Calculated properties

trigonal Mg₇Bi in P3̄m1, trigonal / DFT (r2SCAN) / magnetization M 0.00 Bohr magnetons per atom
monoclinic LiSCN in C2/m, monoclinic / r2SCAN, of the electrons alone, at long wavelengths / real part of the refractive index 1.718 / double refraction 0.412
orthorhombic LiHgCd₂ in Cmcm, orthorhombic / PBEsol, at 300 K with vibrations / atomic volume at 300 K with phonon contributions (PBEsol) 19.65 Å³/atom
delafossite AgScO2 in R-3m / G0W0 from r2SCAN / minimum direct G0W0 band gap (r2SCAN starting point) 4.35 eV / smallest vertical gap minus band gap by single-shot GW on r2SCAN orbitals 0.65 eV
orthorhombic Zn₁₄As₂S₁₇ in Amm2, orthorhombic / r2SCAN+rVV10 / volume per atom 20.8 Å³/atom
trigonal Tl₂SrO₂ in P3̄m1, trigonal / hybrid DFT (HSE06) / volume per atom 21.8 Å³/atom
triclinic RbSb₂(PO₄)(SO₄)₂ in P1̄, triclinic / DFT (r2SCAN) / magnetization M 0.00 Bohr magnetons per atom
orthorhombic Ca₂HfS₄ in Pbam, orthorhombic / hybrid DFT (HSE06) / computed energy band gap 2.31 eV
orthorhombic CsGeBr₂Cl in Cmcm, orthorhombic / DFT (r2SCAN) / minimum vertical gap E_g,dir of the model's initial r²SCAN bands 2.80 eV
RbScOF2 in P4/mmm / DFT (r2SCAN) / magnetization M 0.00 Bohr magnetons per atom
orthorhombic Cs₂AgVS₄ in Fddd, orthorhombic / r2SCAN+rVV10 / magnetization M 0.00 Bohr magnetons per atom
cubic YAl in Pm3̄m, cubic / PET-OMAD, Reuss's bound at 300 K, on a structure that the potential relaxed and DFT didn't / Reuss bulk modulus at 300 K from a machine-learning interatomic potential 58 GPa